Computed values

crystal & space group & method & calculated band gap [eV] \\
\hline
trigonal BaSiCO & P3m1 & r2SCAN & 0.00 \\